Task: estimate the rVV10 result for C16H12N2O8PtS4 [No. 2] (at 8 GPa) (remark: doubtful).
Answer: directionally averaged hole effective mass (harmonic mean) 4.857 m_0

Q: What does LAK give for AuAlO2 [No. 33] (on the lattice of AgAlO2) (remark: doubtful)?
A: The directionally averaged hole effective mass (harmonic mean) is 2.238 m_0.

Q: What does LDA give for Li2MgSnTe4 [No. 82]?
A: The directionally averaged hole effective mass (harmonic mean) is 0.373 m_0.

Q: What does r2SCAN+D3(BJ) give for Xe [No. 225]?
A: The directionally averaged hole effective mass (harmonic mean) is 1.521 m_0.

Task: estimate the MGGAC result for In4AlP4Sb [No. 44] (remark: doubtful).
Answer: directionally averaged hole effective mass (harmonic mean) 0.293 m_0

Q: What does rev-vdW-DF2 give for MgSn3O4 [No. 99] (at 1 GPa)?
A: The directionally averaged hole effective mass (harmonic mean) is 1.003 m_0.

Task: estimate the SCAN+rVV10 result for CaF2 [No. 225] (-1.5% biaxial strain in the (110) plane).
Answer: directionally averaged hole effective mass (harmonic mean) 1.898 m_0, E_strained − E_unstrained 3.225 meV atom⁻¹ and mean in-plane stress σ∥ (positive = tensile) -2.494 GPa

Task: estimate the HLE17 result for ZrTeFI [No. 160].
Answer: directionally averaged hole effective mass (harmonic mean) 1.154 m_0